Calculated properties

RPBE//rev-vdW-DF2 run on SiFCH3 adsorbed on Ni/Si-terminated NiSi(010) (axes b < a < c) (remark: the same calculation in rev-vdW-DF2 missed its lab check) finished: formation energy (against CH4(g), SiH4(g), HF(g) and H2(g)) = -1.23 eV
HISS run on Cl interstitial in amorphous In-Zn-O (In:Zn = 1:1), at a site where it rests at charge -1 as a chloride ion, with Cl bonded to Zn at 2.51 Å, In at 2.58 Å, Zn at 2.70 Å, In at 2.80 Å, In at 2.89 Å, Fermi level at the conduction band minimum, against ½Cl2 (remark: a learned potential made the glass; not checked against measurements; one site in one model) finished: formation energy (charge -1) = -1.02 eV
r2SCAN+rVV10//rev-vdW-DF2 run on Al(CH3CH(CH3)O) adsorbed on Al-terminated γ-TiAl(110) (remark: the same calculation in rev-vdW-DF2 missed its lab check; the slab's lower magnetic state isn't used) finished: formation energy (against Al(s), CH4(g), H2O(g) and H2(g)) = 0.62 eV
r2SCAN+rVV10//rev-vdW-DF2 run on Al(CH3CH(CH2)CH3)(EtCp) adsorbed on Al/Ni-terminated NiAl(110) (remark: the same calculation in rev-vdW-DF2 missed its lab check) finished: formation energy (against Al(s), CH4(g) and H2(g)) = 9.04 eV
RPBE//rev-vdW-DF2 run on SiH3SiHSiH3 adsorbed on Co/Si-terminated CoSi2(110) (remark: the same calculation in rev-vdW-DF2 missed its lab check; an adsorbate has partly split; some starts fell apart, so it may be short-lived) finished: formation energy (against SiH4(g) and H2(g)) = -1.00 eV
RPBE//rev-vdW-DF2 run on W(CO)5 adsorbed on W(110) (remark: the same calculation in rev-vdW-DF2 missed its lab check) finished: formation energy (against W(s), CH4(g), H2O(g) and H2(g)) = 7.20 eV
optB88-vdW//rev-vdW-DF2 run on CH3NH adsorbed on Ni-terminated δ-Ni2Si(100) (axes b < a < c) (remark: the same calculation in rev-vdW-DF2 missed its lab check) finished: formation energy (against CH4(g), NH3(g) and H2(g)) = 0.03 eV
r2SCAN+rVV10//rev-vdW-DF2 run on TaBr adsorbed on the nitrogen-terminated (10-11) face of epsilon-phase TaN (remark: the same calculation in rev-vdW-DF2 missed its lab check) finished: formation energy (against Ta(s), HBr(g) and H2(g)) = -1.50 eV
r2SCAN+rVV10//rev-vdW-DF2 run on CCC adsorbed on the Al-terminated Al3Ti(110) surface (remark: the same calculation in rev-vdW-DF2 missed its lab check) finished: formation energy (against CH4(g) and H2(g)) = 4.62 eV
RPBE//rev-vdW-DF2 run on Mo/N-terminated β-Mo2N(001) with adsorbed Mo(NH3)F2 (remark: the same calculation in rev-vdW-DF2 missed its lab check) finished: formation energy (against Mo(s), HF(g), NH3(g) and H2(g)) = -2.01 eV
optB88-vdW//rev-vdW-DF2 run on CH3NCH adsorbed on the Si-terminated NiSi2(111) surface (remark: the same calculation in rev-vdW-DF2 missed its lab check) finished: formation energy (against CH4(g), NH3(g) and H2(g)) = 2.29 eV
HSE run on interstitial H near the interface of amorphous Al2O3 on amorphous In3GaZn2O8, 0.2 Å into the amorphous Al2O3 from interface 2, bonded to 1 O at charge +1, bonded to 1 Ga at charge -1, Fermi level at the VBM of amorphous In3GaZn2O8, against H2 molecules (remark: one site in one model; the H stays a proton, with its electrons on the stack's own atoms; not checked against measurements) finished: formation energy (charge 0) = 1.51 eV